Calculated properties

monoclinic Ti6N5 (titanium nitride) (C2/m)
functional: linear response in r²SCAN
electron-phonon mass enhancement parameter λ: 0.50

Y4In2O (I4/mmm), (001) surface
functional: r²SCAN
surface formation energy: 0.75 J m-2